Simulation summary

When Re2Ba6N6O in R-3 ((0001) in-plane biaxial strain of +1.6%) is calculated with HSE06 hybrid DFT, the net magnetization is 0.00 Bohr magnetons per atom.

We ran DFT (PBEsol) on AlInZn4O7 in P63/mmc (-1.6% uniaxial strain parallel to [1-100]) and found that its calculated Eg is 1.22 eV.